Calculated properties

Q: What does PBEsol give for HfZrN2 (R-3m)?
A: The density of states within about 0.2 eV of the Fermi level is 0.309 states/eV per atom and the mean Fermi velocity is 8.683 10⁵ m/s.

Task: estimate the PBEsol result for NbSTe (P6̄m2, #187) (lattice fixed to that of ReSTe).
Answer: density of states within about 0.2 eV of the Fermi level 1.127 states/eV per atom

Q: What does PBE+D3(BJ) give for AuO₂ (Cmcm, #63) (-1.5% (001) biaxial strain)?
A: The density of states within about 0.2 eV of the Fermi level is 0.802 states/eV per atom, the energy relative to the unstrained cell is 4.388 meV/atom and the mean in-plane stress, positive in tension is -3.094 GPa.

Q: What does WC give for Li2NCl (P-6m2)?
A: The density of states within about 0.2 eV of the Fermi level is 0.152 states/eV per atom.

Q: What does PBE give for MnAu₄ (I4/m, #87)?
A: The density of states within about 0.2 eV of the Fermi level is 0.326 states/eV per atom, the spin polarisation near the Fermi level is -9.65 %, the largest spin moment on one atom is 3.984 μB, the Drude plasma energy (mean over directions) is 6.481 eV, the Drude plasma energy (in the basal plane) is 6.594 eV and the Drude plasma energy (along c) is 6.248 eV.
When it is measured, the ordered moment is 4.15 μB (for Mn).

Q: What does PBE+SOC give for HfWSi₄ (Amm2, #38)?
A: The density of states within about 0.2 eV of the Fermi level is 0.580 states/eV per atom.

Q: What does AM05 give for ordered Ba₀.₅Ca₀.₅NbO₃ (P4/mmm, #123) (remark: doubtful)?
A: The density of states within about 0.2 eV of the Fermi level is 0.242 states/eV per atom.

Q: What does LDA give for ReSSe (R3m, #160)?
A: The density of states within about 0.2 eV of the Fermi level is 0.650 states/eV per atom and the mean Fermi velocity is 3.679 10⁵ m/s.